1. Sc5ZrC4 (C2/m): r²SCAN calculated Eg 0.00 eV
2. Ag₂SiS₃ (Cmc2₁, #36): HSE calculated Eg 2.31 eV
3. MgHg₂Te₃ (Cc, #9): HSE calculated Eg 1.05 eV
4. CuSb(PO₄)₂ (C2/m, #12): HSE calculated Eg 2.06 eV
5. AgRhS2 (R-3m): HSE calculated Eg 1.69 eV
6. Ga₂GeTe₂ (P-3m1, #164): r2SCAN+rVV10 calculated Eg 0.45 eV
7. K₃Mg₂F₇ (I4/mmm, #139): r2SCAN+rVV10 calculated Eg 7.67 eV
8. Na₄Mg₃ZnH₁₂ (P-1, #2): HSE calculated Eg 3.14 eV
9. KSn₂I₄Br (Cmcm, #63): r2SCANh calculated Eg 1.94 eV
10. GeSi₃ (Pmma, #51): HSE calculated Eg 0.87 eV
11. MgHf₂TiN₄ (P4/mmm, #123): OFR2 calculated Eg 0.00 eV
12. TiV4O5 (I4/m): r2SCAN+U calculated Eg 0.72 eV